With r²SCAN, we obtain for H diffusion along the (10-13)[1-210] symmetric tilt grain boundary in hcp Ru (remark: this method missed its lab check) a relative energy of substitutional H, referenced to the most stable H state there of 1.77 eV and a relative stability of the H interstitial (energy above the lowest-energy H state there) of 0.00 eV.
Calculations on H diffusion along the coincidence interface of Cu(111) with N-terminated wurtzite AlN(000-1) (matched at 13:9 surface cells, rotated by 13.9°, AlN strained by -2.2% and -2.2%) with r²SCAN (remark: this method missed its lab check; an idealized interface; the cell's two interfaces act on each other across the thin layer) yield a relative energy of substitutional H, referenced to the most stable H state there of 0.00 eV.